Calculations on a Ga atom (bonded to 4 O; 3.28 Å from the defect) at interstitial H (charge -1; as H on metal; nearest metals Ga at 1.5 Å, Ga at 3.3 Å, Zn at 3.3 Å, Ga at 3.3 Å and Ga at 3.4 Å) in amorphous Ga-Zn oxide (Ga:Zn = 2:1) with r2SCAN meta-GGA (remark: such values missed their lab check; a learned potential made the glass; usually not the lowest form at this charge; includes a lasting rearrangement of the glass) yield a ⁷¹Ga quadrupole coupling constant (C_Q) of 10.0 MHz and an electric-field-gradient (EFG) asymmetry η of 0.34. Calculations on a Ga atom (bonded to 5 O at 1.88 to 2.02 Å) in amorphous Ga₂O₃ (quenched structure 5, no defects) with r2SCAN with semicore states (remark: such values missed their lab check; a learned potential made the glass) yield a ⁷¹Ga quadrupole coupling constant (C_Q) of 11.0 MHz. With LAK on r2SCAN geometries, we obtain for a Ga atom (bonded to 4 O at 1.82 to 1.87 Å) (the 2nd highest in coupling of 3 such) in a-In-Ga-O (cation ratio In:Ga = 1:5) (quenched structure 4, no defects) (remark: such values missed their lab check; a learned potential made the glass) a ⁷¹Ga quadrupole coupling constant (C_Q) of 16.3 MHz. With r2SCAN with semicore states, we obtain for a Ga atom (bonded to 4 O at 1.81 to 1.90 Å) (the 2nd highest in coupling of 3 such) in amorphous In-Ga-Zn-O (In:Ga:Zn = 1:4:1) (quenched structure 6, no defects) (remark: such values missed their lab check; a learned potential made the glass; the sign means little, as η is near 1) a ⁷¹Ga quadrupole coupling constant (C_Q) of 15.0 MHz. Calculations on a Ga atom (bonded to 4 O; 1.97 Å from the defect) at an O vacancy (charge +2; the missing O was bonded to 3 In and 1 Ga; nearest metals Ga at 2.0 Å, In at 2.3 Å, In at 2.4 Å, In at 2.9 Å and In at 3.5 Å) in amorphous In-Ga-Zn-O (In:Ga:Zn = 10:1:1) with HSE06 on r2SCAN geometries (remark: such values missed their lab check; a learned potential made the glass; includes a lasting rearrangement of the glass; the sign means little, as η is near 1) yield a ⁷¹Ga quadrupole coupling constant (C_Q) of -15.2 MHz. Calculations on a Ga atom (bonded to 4 O; 3.17 Å from the defect) at interstitial H (charge +1; as a hydroxyl; nearest metals In at 2.5 Å, Zn at 2.5 Å, Zn at 2.8 Å, In at 2.9 Å and In at 3.0 Å) in amorphous In-Ga-Zn-O (In:Ga:Zn = 3:2:1) with LAK on r2SCAN geometries (remark: such values missed their lab check; a learned potential made the glass) yield a ⁷¹Ga quadrupole coupling constant (C_Q) of 16.2 MHz. With r2SCAN with semicore states, we obtain for a Ga atom (bonded to 5 O at 1.87 to 2.11 Å) in amorphous In-Ga-Zn-O (In:Ga:Zn = 2:3:1) (quenched structure 6, no defects) (remark: such values missed their lab check; a learned potential made the glass) a ⁷¹Ga quadrupole coupling constant (C_Q) of -15.1 MHz. With LAK on r2SCAN geometries, we obtain for a Ga atom (bonded to 4 O; 3.59 Å from the defect) at interstitial H (charge -1; as H on metal; nearest metals In at 1.7 Å, In at 2.3 Å, Ga at 3.0 Å, In at 3.1 Å and Ga at 3.1 Å) in a-In-Ga-O (cation ratio In:Ga = 1:2) (remark: such values missed their lab check; a learned potential made the glass; usually not the lowest form at this charge) a ⁷¹Ga quadrupole coupling constant (C_Q) of 15.4 MHz.